Calculations on Ga2Sr2Se5 [Ima2, orthorhombic] with GW (G0W0@r2SCAN) yield a calculated minimum direct energy gap of 1.081 eV.

With r²SCAN, we obtain for purple plague (Al2Au) (shear strain of +1.5% between the [001] and [110] directions) a reflectivity at 589 nm of 53.19 %, an index of refraction at 589 nm of 0.723, an extinction coefficient at 589 nm of 1.791, an index of refraction at 193 nm of 0.919 and an extinction coefficient at 193 nm of 2.029.